Simulation summary

Q: What does DFT-r2SCAN give for BiMoAs in C2/m?
A: The mean distance d_avg of the 6 nearest atoms from the Bi site is 3.116 Å.